compound & symmetry & theory & computed gap's slope with the logarithm of the volume [eV] & gap's slope with pressure [meV per GPa] & computed least direct gap's slope with the logarithm of the volume [eV] \\
\hline
rhombohedral TaTiBaRbO6 & R3m, no. 160 & r2SCAN meta-GGA & 6.86 & -59.9 & 6.86 \\
cubic platinum diselenide & Fd-3m, no. 227 & r2SCAN meta-GGA & 0.48 & -9.8 & -0.77 \\
Co2Al4O9 & P-3c1 & r2SCAN meta-GGA & -2.20 & 8.4 & -2.21 \\